Q: What does DFT (PBEsol) give for a P_Te center (site 1 of 2) in BaIn2Te4 [No. 66] (1 in 16)?
A: The calculated E_gap (HOMO-LUMO) is 0.000 eV.

Q: What does DD-r²SCANH give for a neutral Cl vacancy (5-fold site) in Cs2InCl5 [I4mm] (32-atom cell)?
A: The calculated E_gap (HOMO-LUMO) is 3.507 eV, the net μ_spin per cell is 1 Bohr magnetons and the maximum local spin moment is 0.364 Bohr magnetons.

Q: What does HSE06 hybrid DFT give for a P_i^× center in In3Ga2Al3P8 [No. 6] (32-atom cell)?
A: The calculated E_gap (HOMO-LUMO) is 0.000 eV.

Task: estimate the HSE06 hybrid DFT result for a neutral Ge vacancy (site 13 of 13) in SnGe13 [R3m] (42-atom cell) (remark: doubtful: the cell isn't fully relaxed).
Answer: calculated E_gap (HOMO-LUMO) 0.000 eV, net μ_spin per cell 0.500 Bohr magnetons and maximum local spin moment 0.077 Bohr magnetons

Task: estimate the r²SCAN+D3(BJ) result for ordered InAs0.75Sb0.25 [No. 115].
Answer: calculated E_gap (HOMO-LUMO) 0.000 eV

Q: What does DFT-LDA give for a neutral Al-on-Sb antisite (next to 2 Al and 2 In) in In3AlSb4 [C2] (48-atom cell)?
A: The calculated E_gap (HOMO-LUMO) is 0.000 eV.

Q: What does BEEF-vdW give for a v_Pr^× center in Sr2PrSbO6 [No. 14] (40-atom cell)?
A: The calculated E_gap (HOMO-LUMO) is 0.809 eV.

Task: estimate the BEEF-vdW result for a v_Ga^× center (site 1 of 4) in In3Ga4Sb7 [No. 1] (28-atom cell).
Answer: calculated E_gap (HOMO-LUMO) 0.000 eV

Task: estimate the DFT (PBEsol) result for MgCdSn2As4 [No. 82].
Answer: calculated E_gap (HOMO-LUMO) 0.050 eV

Q: What does DFT-LDA give for In substituting for Cu in stannite Cu2ZnGeSe4 [I-42m] (1 in 10)?
A: The calculated E_gap (HOMO-LUMO) is 0.000 eV.

Task: estimate the TM result for Bi substituting for Sn in K2CdSn [Cmcm] (1 in 8).
Answer: calculated E_gap (HOMO-LUMO) 0.000 eV

Task: estimate the mBEEF result for In6GaPAs6 [R3m].
Answer: calculated E_gap (HOMO-LUMO) 0.021 eV

Q: What does DFT (PBEsol) give for a Bi_Te^× center (site 3 of 4) in MnBi2Te4 [No. 2] (28-atom cell) (remark: not the ground state)?
A: The calculated E_gap (HOMO-LUMO) is 0.000 eV.

Q: What does HSE06 hybrid DFT give for S substituting for As (site 1 of 2) in In4P2AsSb [Amm2] (25% S)?
A: The calculated E_gap (HOMO-LUMO) is 0.000 eV.

Task: estimate the r2SCAN meta-GGA result for Sc4Rh5In [P4/mmm].
Answer: calculated E_gap (HOMO-LUMO) 0.000 eV

Task: estimate the DD-r²SCANH result for Co substituting for Zn in ZnO [F-43m] (1 in 16).
Answer: calculated E_gap (HOMO-LUMO) 1.804 eV, net μ_spin per cell 3.002 Bohr magnetons and maximum local spin moment 2.673 Bohr magnetons

Task: estimate the SCAN+rVV10 result for a Ta_Ru center in Sr3CoRuO6 [No. 167] (1 in 4) (remark: doubtful: the run may have ended in a false, metastable or unconverged electronic or spin state).
Answer: calculated E_gap (HOMO-LUMO) 0.053 eV

Q: What does r²SCAN+D3(BJ) give for a Li_Zn center in a sheet of zinc indium selenide (ZnIn2Se4) (1 in 4) (remark: doubtful: the moment doesn't fit the electron count, so bands are partly filled on this k-mesh)?
A: The calculated E_gap (HOMO-LUMO) is 0.000 eV.

Q: What does DSH give for a Li_Na center in juangodoyite Na2CuC2O6 (1 in 8)?
A: The calculated E_gap (HOMO-LUMO) is 8.104 eV, the net μ_spin per cell is 4 Bohr magnetons and the maximum local spin moment is 0.877 Bohr magnetons.

Task: estimate the HSE06+D3(BJ) result for a Pb_In center (site 1 of 2) in In2Ga2SeTe3 [No. 156] (1 in 8).
Answer: calculated E_gap (HOMO-LUMO) 0.000 eV

Q: What does r²SCAN+D3(BJ)-ATM give for an I_Se center in a sheet of ZrSeTe (1 in 12)?
A: The calculated E_gap (HOMO-LUMO) is 0.000 eV.

Q: What does HSE06 hybrid DFT give for wurtz-stannite copper cadmium tin sulfide?
A: The calculated E_gap (HOMO-LUMO) is 1.266 eV.

Task: estimate the GW (G0W0@r²SCAN) result for O substituting for N (site 2 of 4) in SnSi2N4 [Cc] (1 in 16).
Answer: calculated E_gap (HOMO-LUMO) 1.189 eV

Q: What does DFT (PBEsol) give for a neutral O vacancy (site 2 of 4) in BaLaNiBiO6 [Cm] (30-atom cell)?
A: The calculated E_gap (HOMO-LUMO) is 0.129 eV.

Task: estimate the DFT-LDA result for a neutral Li interstitial in ZrSnPt2S8 [P3m1] (36-atom cell).
Answer: calculated E_gap (HOMO-LUMO) 0.000 eV

Task: estimate the CAM-B3LYP result for a neutral O interstitial in Mo2STe3 [P3m1] (36-atom cell).
Answer: calculated E_gap (HOMO-LUMO) 0.000 eV

Task: estimate the HSE06+D3(BJ) result for an As_Sb center (site 4 of 4) in Sb4Te3 [No. 12] (1 in 24).
Answer: calculated E_gap (HOMO-LUMO) 0.000 eV

Q: What does optB88-vdW give for a N_O center (5-fold site) in cesium iodate (CsIO3) [No. 31] (1 in 18)?
A: The calculated E_gap (HOMO-LUMO) is 0.461 eV.

Q: What does DD-RSH-CAM give for a v_Si^× center in CdSnSiO5 [No. 15] (48-atom cell)?
A: The calculated E_gap (HOMO-LUMO) is 2.328 eV, the net μ_spin per cell is 2 Bohr magnetons and the maximum local spin moment is 0.517 Bohr magnetons.

Task: estimate the HSE06 hybrid DFT result for a Hf_Lu center in hexagonal lutetium trihydride (1 in 6) (remark: doubtful: the cell isn't fully relaxed).
Answer: calculated E_gap (HOMO-LUMO) 0.000 eV

Q: What does r2SCAN meta-GGA give for a P_Ga^× center (site 4 of 5) in Ga5AlPSb5 [No. 1] (24-atom cell)?
A: The calculated E_gap (HOMO-LUMO) is 0.000 eV.

Q: What does r2SCAN meta-GGA give for a neutral Mo-on-Te antisite in Mo2SSe2Te [R3m] (24-atom cell)?
A: The calculated E_gap (HOMO-LUMO) is 0.000 eV.